Simulation summary

With rev-vdW-DF2, we obtain for BH2/Mo(110) with 2.3 acac nm⁻² preadsorbed (1.75 nm² cell, acac: acetylacetonate) (remark: the layer rearranges into a higher form than its reference, and a lower one may exist; the layer has a lower arrangement that the search missed) a shortest B-Mo distance (adsorbate B, surface Mo) of 2.15 Å, a shortest H-Mo distance (adsorbate H, surface Mo) of 2.10 Å and a length of the longest B-H bond within the adsorbed species of 1.25 Å.